Calculated properties

Compound & Space group & Method & Remark & Formation energy [eV atom⁻¹] \\
\hline
Pb2GeSi5 & P3m1 & hybrid DFT (HSE06) & - & 0.33 \\
LiAlPb$_2$O$_6$ & R3, rhombohedral & AM05 & - & -1.52 \\
Hf$_2$CB & P4/nmm, tetragonal & DFT (LDA) & - & -0.73 \\
TaMoRu3Pt3 & P-6m2 & PET-OMAD-S (machine-learned potential) & - & -0.36 \\
Mn$_2$SnTe$_4$ & Cmmm, orthorhombic & DFT (PBEsol) & not the ground state & -0.04 \\
ordered Sc$_{0.25}$In$_{0.25}$Al$_{0.5}$N & R3m, rhombohedral & PET-OMat-S (machine-learned potential) & - & -0.93 \\
ordered ZnS$_{0.8}$Te$_{0.2}$ & I$\bar{4}$m2, tetragonal & DFT (PBEsol) & - & -0.71 \\
PdSi$_2$ & Fm$\bar{3}$m, cubic & DFT (r2SCAN) & - & -0.14 \\